{"formula": "AgAsF4", "sg": "P4/mmm", "xc": "DFT-r2SCAN", "atomic volume [Å^3/atom]": 13.0}
{"formula": "tetragonal CuZrP2", "sg": "P4/nmm", "xc": "MS-B86bl", "atomic volume [Å^3/atom]": 15.0}
{"formula": "tetragonal InAlSe2", "sg": "I-42d", "xc": "TASK", "calculated minimum direct band gap [eV]": 2.917}
{"formula": "rhombohedral boron monoselenide", "sg": "R-3m", "xc": "HSE06+D3", "lattice parameter a [angstrom]": 3.234, "cell length c [angstrom]": 21.72, "calculated density [g/cc]": 4.547, "average nearest-neighbour interatomic distance [angstrom]": 1.881, "shortest bond length from Se to its first coordination sphere [angstrom]": 2.078, "maximum first-shell Se–neighbour separation r_max [angstrom]": 2.078}
{"formula": "tetragonal Sr3Ga2Se6", "sg": "I4/mmm", "xc": "DFT-HSE06", "calculated VBM–CBM gap [eV]": 0.00}
{"formula": "orthorhombic Ti3HfMn4", "sg": "Fmmm", "xc": "SevenNet-0 (machine-learned potential)", "remark": "without LO-TO splitting", "highest Γ-point phonon frequency [1/cm]": 264}
{"formula": "tetragonal CaSc2CSn", "sg": "P4/mmm", "xc": "DFT-PBEsol", "heat of formation [eV atom⁻¹]": -0.63}
{"formula": "cubic TiIrCu4", "sg": "F-43m", "case": "(001) plane strained biaxially by -1.2%", "xc": "DFT-HSE06", "atomic volume [Å^3/atom]": 12.4}
{"formula": "triclinic BaSc2Te4O12", "sg": "P-1", "case": "[100] axis strained uniaxially by -3.6%", "xc": "LAK", "E_onset (α = 10 μm⁻¹) [eV]": 4.432, "reflectance (589 nm) [%]": 11.10, "refractive index at 589 nm": 1.999, "imaginary part of the refractive index at 589 nm": 0.000, "refractive index at 193 nm": 2.340, "imaginary part of the refractive index at 193 nm": 1.122}
{"formula": "rhombohedral SrBi2TiO6", "sg": "R3", "case": "at p = 6 GPa", "xc": "TPSSh", "calculated VBM–CBM gap [eV]": 3.65}
{"formula": "Mo5Co", "sg": "Cmmm", "xc": "OFR2", "magnetic moment [μB per atom]": 0.35}
{"formula": "BaCu2SiSe4", "sg": "I222", "case": "+1.6% uniaxial strain along [100]", "xc": "DFT-HSE06", "lattice parameter a [angstrom]": 6.568, "unit cell dimension b [angstrom]": 7.508, "cell length c [angstrom]": 8.285, "calculated density [g/cc]": 4.946, "average nearest-neighbour interatomic distance [angstrom]": 2.436, "shortest bond length from Ba to its first coordination sphere [angstrom]": 3.384, "measured": "unstrained BaCu2SiSe4 (trigonal): density = 5.281 g/cm³ (single crystal, calculated from X-ray cell)"}